At the DFT (PBEsol) level, TiPbAs2O8 (C2/m) ((010)-plane biaxial strain: +1.5%) shows an E_strained − E_unstrained of 1.425 meV/atom and a ⟨σ_∥⟩ (tension positive) of 1.374 GPa.